DFT results

| compound | space group | case | functional | ΔE_sub [eV] |
|---|---|---|---|---|
| HfSnS4 | #12 | Sb_Sn center, site fraction 1/6 | r2SCAN+D3(BJ)-ATM | 0.79 |